Task: estimate the r²SCAN result for Ir-193 Mossbauer data on IrNi2Ta2 (P4/mbm, No. 127).
Answer: quadrupolar splitting for Ir 3.79 mm/s, principal EFG component V_zz at the Ir site 24.6 ×10²¹ V/m² and Ir quadrupolar asymmetry parameter η_Q 0.00

Task: estimate the r²SCAN result for Zn5Ir2Ca (Immm, No. 71).
Answer: Ir quadrupolar coupling magnitude 116 MHz and position of the highest-frequency peak in the iridium NQR spectrum 59.3 MHz

Q: What does r2SCAN+rVV10 with HSE06 band edges give for Fm-3m PbS(100) on P-43m Cu3TaTe4(100) (remark: this method missed its lab check)?
A: The barrier height for electrons going from Cu3TaTe4 to PbS is -1.11 eV.

Task: estimate the r²SCAN result for Ba5P3O12Cl (P63/m, No. 176).
Answer: polaron-renormalized electron effective mass 1.8 m_0

Q: What does r²SCAN give for Au2PtY (Cmcm, No. 63)?
A: The principal EFG component V_zz at the Pt site is 18.9 ×10²¹ V/m², the Pt quadrupolar asymmetry parameter η_Q is 0.05, the principal EFG component V_zz at the Au site is -10.1 ×10²¹ V/m² and the Au quadrupolar asymmetry parameter η_Q is 0.69.

Q: What does r²SCAN give for Ta3Co3C (Fd-3m) (remark: has imaginary modes; without LO-TO splitting)?
A: The maximum zone-center phonon frequency (no LO-TO splitting) is 720 cm-1.

Task: estimate the r²SCAN result for Hg3LiRb2F12 (R-3, No. 148).
Answer: conduction-band density-of-states effective mass 13 m_0, N_C (300 K) 1.2e+21 cm⁻³, spacing of the two lowest conduction bands in the spin channel of the CBM 0.00 eV, energy of the opposite-spin conduction band minimum above the CBM 2.92 eV, m_h* 23 m_0 and DOS effective mass m*_DOS (holes) 9.9 m_0

Q: What does r²SCAN give for an a-SiO2/mostly crystalline HfO2 interface with a 50/50 Ga/Mo mixed-oxide layer (remark: a learned potential made the glass; the threshold shift missed its lab check)?
A: The threshold voltage shift is -0.040 V and the energy per cation with respect to the bulk crystalline oxide is 0.083 eV.

Task: estimate the r2SCAN+SOC result for MnLiK2As2 (Ibam, No. 72).
Answer: magnetocrystalline anisotropy constant 0.14 MJ/m³, E_MAE 0.13 meV per magnetic atom, magnetocrystalline anisotropy field μ₀H_A 1.1 T, magnetic hardness parameter κ 1.32 and upper limit of the energy product 20 kJ/m³

Q: What does r2SCAN+U with HSE06's shift give for a-Si0.7La0.21B0.09O0.906N0.629 (remark: a learned potential made the glass)?
A: The theoretical optical band gap E_g from the Tauc plot is 4.690 eV and the n (λ = 633 nm) is 1.854.

Q: What does r²SCAN give for amorphous Ti0.8Ga0.2O1.9 on GaN (remark: a learned potential made the glass)?
A: The dielectric film density is 3.468 g/cc and the insulator's high-frequency relative permittivity ε_∞ is 4.238.

Q: What does r²SCAN give for Au-197 Mossbauer data on AuV3 (Cmmm, No. 65)?
A: The quadrupolar splitting for Au is 1.24 mm/s, the principal EFG component V_zz at the Au site is 11.6 ×10²¹ V/m² and the Au quadrupolar asymmetry parameter η_Q is 0.05.